compound	space group	case	theory	remark	net spin moment of the cell [μB]
Y3RuO7	C222_1, orthorhombic	Rh substituting for Ru, site fraction 1/4	r²SCAN	not the ground state; doubtful	9